First-principles data

LAK on r²SCAN geometries predicts that the 72 Ga atoms in amorphous Ga2O3 (defect-free, quenched sample 4) (remark: such values missed their lab check; a learned potential made the glass) has an average absolute nuclear quadrupole coupling constant C_Q of ⁷¹Ga across all sites of 16.1 MHz, an average absolute nuclear quadrupole coupling constant (C_Q) of ⁷¹Ga for the 34 sites with 4-fold oxygen coordination of 16.1 MHz, an average absolute nuclear quadrupole coupling constant (C_Q) of ⁷¹Ga for the 33 sites with 5-fold oxygen coordination of 16.3 MHz and an average absolute nuclear quadrupole coupling constant (C_Q) of ⁷¹Ga for the 5 sites with 6-fold oxygen coordination of 15.5 MHz.
HSE06 on r²SCAN geometries predicts that the 21 Ga atoms in amorphous In-Ga-Zn oxide (In:Ga:Zn = 1:3:6) (defect-free, quenched sample 1) (remark: such values missed their lab check; a learned potential made the glass) has an average absolute nuclear quadrupole coupling constant C_Q of ⁷¹Ga across all sites of 19.8 MHz, an average absolute nuclear quadrupole coupling constant (C_Q) of ⁷¹Ga for the 18 sites with 4-fold oxygen coordination of 20.0 MHz and an average absolute nuclear quadrupole coupling constant (C_Q) of ⁷¹Ga for the 3 sites with 5-fold oxygen coordination of 18.3 MHz.
DFT (r2SCAN) predicts that the 12 Ga atoms in amorphous indium gallium zinc oxide with an atomic ratio of In:Ga:Zn = 4:1:1 (defect-free, quenched sample 3) (remark: such values missed their lab check; a learned potential made the glass) has an average absolute nuclear quadrupole coupling constant C_Q of ⁷¹Ga across all sites of 13.6 MHz, an average absolute nuclear quadrupole coupling constant (C_Q) of ⁷¹Ga for the 7 sites with 4-fold oxygen coordination of 15.8 MHz and an average absolute nuclear quadrupole coupling constant (C_Q) of ⁷¹Ga for the 4 sites with 5-fold oxygen coordination of 11.3 MHz.
DFT (r2SCAN) predicts that the 24 Ga atoms in low-density a-InGaZnO4 (ρ = 5.24 g/cm³) (defect-free, quenched sample 4) (remark: such values missed their lab check; a learned potential made the glass) has an average absolute nuclear quadrupole coupling constant C_Q of ⁷¹Ga across all sites of 15.8 MHz and an average absolute nuclear quadrupole coupling constant (C_Q) of ⁷¹Ga for the 22 sites with 4-fold oxygen coordination of 15.9 MHz.
LAK on r²SCAN geometries gives the 18 Ga atoms in amorphous indium gallium zinc oxide with an atomic ratio of In:Ga:Zn = 2:1:1 (defect-free, quenched sample 3) (remark: such values missed their lab check; a learned potential made the glass) an average absolute nuclear quadrupole coupling constant C_Q of ⁷¹Ga across all sites of 15.4 MHz, an average absolute nuclear quadrupole coupling constant (C_Q) of ⁷¹Ga for the 12 sites with 4-fold oxygen coordination of 16.0 MHz and an average absolute nuclear quadrupole coupling constant (C_Q) of ⁷¹Ga for the 5 sites with 5-fold oxygen coordination of 14.9 MHz.
r²SCAN with semicore states predicts that the 18 Ga atoms in amorphous indium gallium zinc oxide with an atomic ratio of In:Ga:Zn = 1:1:2 (defect-free, quenched sample 6) (remark: such values missed their lab check; a learned potential made the glass) has an average absolute nuclear quadrupole coupling constant C_Q of ⁷¹Ga across all sites of 17.7 MHz and an average absolute nuclear quadrupole coupling constant (C_Q) of ⁷¹Ga for the 16 sites with 4-fold oxygen coordination of 18.3 MHz.
HSE06 on r²SCAN geometries predicts that the 12 Ga atoms in amorphous In-Ga-Zn oxide (In:Ga:Zn = 3:1:2) (defect-free, quenched sample 6) (remark: such values missed their lab check; a learned potential made the glass) has an average absolute nuclear quadrupole coupling constant C_Q of ⁷¹Ga across all sites of 14.6 MHz, an average absolute nuclear quadrupole coupling constant (C_Q) of ⁷¹Ga for the 8 sites with 4-fold oxygen coordination of 17.7 MHz and an average absolute nuclear quadrupole coupling constant (C_Q) of ⁷¹Ga for the 4 sites with 5-fold oxygen coordination of 8.20 MHz.
LAK on r²SCAN geometries predicts that the 28 Ga atoms in amorphous indium gallium zinc oxide with an atomic ratio of In:Ga:Zn = 2:2:1 (defect-free, quenched sample 5) (remark: such values missed their lab check; a learned potential made the glass) has an average absolute nuclear quadrupole coupling constant C_Q of ⁷¹Ga across all sites of 15.8 MHz, an average absolute nuclear quadrupole coupling constant (C_Q) of ⁷¹Ga for the 14 sites with 4-fold oxygen coordination of 16.9 MHz and an average absolute nuclear quadrupole coupling constant (C_Q) of ⁷¹Ga for the 12 sites with 5-fold oxygen coordination of 13.5 MHz.
HSE06 on r²SCAN geometries gives the 12 Ga atoms in amorphous In-Ga-Zn oxide (In:Ga:Zn = 1:1:4) (defect-free, quenched sample 3) (remark: such values missed their lab check; a learned potential made the glass) an average absolute nuclear quadrupole coupling constant C_Q of ⁷¹Ga across all sites of 14.4 MHz and an average absolute nuclear quadrupole coupling constant (C_Q) of ⁷¹Ga for the 10 sites with 4-fold oxygen coordination of 13.3 MHz.
DFT (r2SCAN) predicts that the 36 Ga atoms in amorphous In-Ga-Zn oxide (In:Ga:Zn = 1:2:1) (defect-free, quenched sample 3) (remark: such values missed their lab check; a learned potential made the glass) has an average absolute nuclear quadrupole coupling constant C_Q of ⁷¹Ga across all sites of 17.3 MHz, an average absolute nuclear quadrupole coupling constant (C_Q) of ⁷¹Ga for the 24 sites with 4-fold oxygen coordination of 17.2 MHz and an average absolute nuclear quadrupole coupling constant (C_Q) of ⁷¹Ga for the 11 sites with 5-fold oxygen coordination of 17.6 MHz.
DFT (r2SCAN) predicts that the 6 Ga atoms in amorphous indium gallium zinc oxide with an atomic ratio of In:Ga:Zn = 10:1:1 (defect-free, quenched sample 3) (remark: such values missed their lab check; a learned potential made the glass) has an average absolute nuclear quadrupole coupling constant C_Q of ⁷¹Ga across all sites of 11.9 MHz and an average absolute nuclear quadrupole coupling constant (C_Q) of ⁷¹Ga for the 3 sites with 5-fold oxygen coordination of 11.0 MHz.
DFT (r2SCAN) gives the 24 Ga atoms in In-Ga-O in the amorphous phase (In:Ga at. ratio 2:1) (defect-free, quenched sample 2) (remark: such values missed their lab check; a learned potential made the glass) an average absolute nuclear quadrupole coupling constant C_Q of ⁷¹Ga across all sites of 16.0 MHz, an average absolute nuclear quadrupole coupling constant (C_Q) of ⁷¹Ga for the 10 sites with 4-fold oxygen coordination of 18.4 MHz, an average absolute nuclear quadrupole coupling constant (C_Q) of ⁷¹Ga for the 10 sites with 5-fold oxygen coordination of 13.5 MHz and an average absolute nuclear quadrupole coupling constant (C_Q) of ⁷¹Ga for the 4 sites with 6-fold oxygen coordination of 16.6 MHz.